Computed values

With GGA-PBEsol, we obtain for GaAl4Sb5 (R3m) an a-axis length of 4.357 Å and a c-axis lattice parameter of 53.27 Å. With PBE+D3(BJ), we obtain for Ga2In2SSe3 (P3m1) (biaxially strained by +1% in the ordered crystal's own (0001) plane) an a-axis length of 3.889 Å and a c-axis lattice parameter of 16.05 Å. Calculations on Zr-site Ti in ordered Hf0.5Zr0.5S2 (P-3m1) (sublattice concentration 1/9) with PBE+D3(BJ) yield an a-axis length of 3.611 Å, a c-axis lattice parameter of 11.46 Å, a ⟨dNN⟩ (dopant site, 6-fold coordination) of 2.450 Å and a lattice volume change on a per-atom basis of -0.894 %. Calculations on MoS2Te6W3 (Pm) with r2SCAN+D3(BJ) yield an a-axis length of 6.257 Å, a unit-cell edge length b of 3.385 Å, a c-axis lattice parameter of 13.77 Å and a lattice angle β of the conventional cell of 90.04 degrees. With GGA-PBE, we obtain for SnBi (I-4m2) an a-axis length of 6.203 Å, a c-axis lattice parameter of 3.290 Å, a crystal density of 8.595 g/cc, an average nearest-neighbor distance ⟨dNN⟩ of 3.209 Å and a shortest interatomic contact of 3.209 Å. Calculations on HfS2Se2Zr (P3m1) with PBE+D3(BJ) yield an a-axis length of 3.674 Å and a c-axis lattice parameter of 11.81 Å. With rev-vdW-DF2, we obtain for BaClPSn (R3m) an a-axis length of 4.299 Å, a c-axis lattice parameter of 23.62 Å, a crystal density of 4.249 g/cc, an average nearest-neighbor distance ⟨dNN⟩ of 2.943 Å and an avg. interlayer spacing of 7.873 Å. With GGA-PBEsol, we obtain for S-site Cl in pyrite cobalt disulphide (sublattice concentration 1/16) an a-axis length of 5.412 Å, a ⟨dNN⟩ (dopant site, 4-fold coordination) of 2.394 Å and a lattice volume change on a per-atom basis of 0.752 %.